Calculated properties

Task: estimate the PET-OMAD-S (machine-learned potential) result for tetragonal AlNb2W (#123).
Answer: compression modulus 173 GPa

Task: estimate the PBEsol result for MgIrNi2C (P4/mmm).
Answer: compression modulus 214 GPa

Q: What does PBEsol give for tetragonal AsCa4ClSe2 (#139)?
A: The compression modulus is 46 GPa.

Q: What does MACE-MPA-0 (machine-learned potential) give for Ni9CuAg2 (C2/m)?
A: The compression modulus is 175 GPa.

Q: What does PBEsol give for hexagonal Pt2ScZn3 (#191)?
A: The compression modulus is 149 GPa.

Q: What does PBEsol give for monoclinic ordered In0.25Ga0.75Sb (#6)?
A: The compression modulus is 48 GPa.

Task: estimate the PBEsol result for trigonal Cd2S2TeZn (#156).
Answer: compression modulus 54 GPa

Q: What does PBEsol give for rhombohedral B2CaGeO6 (#148)?
A: The compression modulus is 137 GPa.